Computed values

rVV10 gives a neutral Sn-on-Pt antisite (site 2 of 3) in SnPt3S4Se4 (space group P3m1) (36-atom cell, from the pure elements) a formation enthalpy of 0.12 eV.

DFT-r2SCAN gives a neutral arsenic-on-selenium antisite (site 2 of 3) in monoclinic Y6AsSe5 (space group C2/m) (36-atom cell) a near-Fermi-level density of states (DOS, window half-width ≈ 0.4 eV) of 0.420 states/eV per atom.